Computed values

We ran r2SCAN on Mg7Pt23Au4 (Cmmm) (face: (0 1 0)) and found that its surface energy of the most stable (010) termination is 1.02 J/m².